Calculated properties

formula & space group & case & theory & frequency of the lowest Γ-point optical mode (negative values denote imaginary frequencies) [cm⁻¹] \\
\hline
Zr$_{2}$WRh & P4/mmm & - & PET-OMat-S (machine-learned potential) & 116.4 \\
W$_{5}$Pt & Cmmm & - & DFT-HSE06 & -51.60 \\
high-pressure clinoenstatite (magnesium metasilicate) & C2/c & -2.25% biaxial strain in (001), no Poisson relaxation & DFT-HSE06 & 168.7 \\
Mg2AsP7 & P1 & - & DFT-PBEsol & 111.5 \\